Calculated properties

TASK gives a Se vacancy with added 2 F near the interface of amorphous Al2O3 on monolayer WSe2 (1.6 Å into the monolayer WSe2 from interface 1) (remark: one site in one model; one charge is only metastable; the passivant doesn't stay bonded at the defect; includes a wider rearrangement of the stack; the same calculation in HSE06 missed its lab check) a transition level above valence band of monolayer WSe2 (-1/-2) of 1.58 eV and a transition level above valence band of monolayer WSe2 (-1/-3) of 1.54 eV. TASK predicts that an O vacancy near the interface between amorphous HfO2 and monolayer WSe2, HfO2 on top (interface 1, depth 3.2 Å into a-HfO2, 3 hafnium neighbors) (remark: one site in one model; one charge is only metastable; the defect moves or rebonds away from this site; the same calculation in HSE06 missed its lab check) has a transition level above valence band of monolayer WSe2 (+1/0) of 1.97 eV.